Simulation summary

Crystal	Space group	System	experiment	Method	Remark	Calculated band gap [eV]
CuAg₃Sn₂S₄Se₂	P1, #1	-	-	TM	doubtful: the gap is so narrow that the bands may be crossed or inverted	0.10
Y₆Pd₄MgGa	I4/mmm, #139	-	-	LAK	-	0.00
Ag2Te2Se	C2/m	(100) surface, 13.8 Å film	-	HSE06	-	0.00
CsNaCd₂Sb₂	C2/m, #12	-	-	MS1	-	0.00
MgH₂OCl₂	Pnma, #62	(100) surface, 4.4 Å thick	-	r²SCAN	-	5.62
NiPt	P3m1, #156	(11-20) surface, 4.0 Å thick	bulk Pt0.5Ni0.5 (alloy, disordered fcc, Fm-3m): band gap 0 eV (a metal, no gap)	LDA	-	0.00
ScCuIn	P-62m, #189	(10-10) surface, 19.0 Å thick	-	HSE06	-	0.00
NbNi₄	Imma, #74	(001) surface, 18.3 Å thick	-	HSE12	-	0.00
Ga₄N₃As	Cm, #8	(010) surface, 6.7 Å thick	-	HSEsol	-	1.91
Au6Ag5Cu	Immm	(001) surface, 18.2 Å film	-	SG4	-	0.00
La₂AuGe	P4/mmm, #123	(110) surface, 10.3 Å thick	-	HSE06	-	0.00
Au₂Ag₃Cu₂	Cmmm, #65	(110) surface, 12.0 Å thick	-	r²SCAN	-	0.00
PtSeS	P2/m, #10	-	-	r2SCAN+D3(BJ)	-	0.55
MgPb₂S₃	Immm, #71	(010) surface, 11.5 Å thick	-	HSE06	-	1.65
Ba₂LaNbO₆	C2/m, #12	-	-	mBJ	-	4.08
PdPtNi₂Si₂	P2₁/m, #11	-	-	PBEsol	-	0.00
rocksaline MgMoN₂	-	(11-20) surface, 4.3 Å thick	-	LDA	-	0.00
Co₈LiZn₃Ge₄	I4/mmm, #139	-	-	HSE06	-	0.00
NaBe₂Zn₂P₃	C2/m, #12	-	-	HSE06	-	0.71
PdPtSb₂	P-3m1, #164	(10-10) surface, 7.1 Å thick	-	HSE06	-	0.00
CsPdCl₃	Ibam, #72	-	-	HSE06	-	3.21
Ta₅W₄Ru	-	(110)-oriented film, ca. 9 Å thick, outermost ruthenium exchanged for nickel	-	HSEsol	-	0.00
Ca₄In₂O	I4₁/amd, #141	(001) surface, 6.8 Å thick	-	HSE06	-	0.00
Ti2TaMo6	C2/m	(010) surface, 13.2 Å film	-	PBEsol	-	0.00
Co2PdNi6	C2/m	-	-	HSE06	-	0.00
HgTlCl	-	(100)-oriented film, ~9 Å thick, indexed on the ordered crystal's axes	-	HISS	-	1.44
MgZnGe₂P₄	I-4, #82	-	-	HSE06	-	2.07
LiTbSe2	R-3m	(11-20) surface, 4.0 Å film	-	HISS	-	3.85
Pt2MgGa2	Cm	-	-	r2SCAN+SOC	-	0.00
MgHg4Se2S2Te	C2	-	-	r²SCAN	-	0.00
Ba2SrS3	Immm	(010) surface, 9.3 Å film	-	HSE06	-	3.22
InAlBP₃	Pmn2₁, #31	-	-	HISS	-	1.45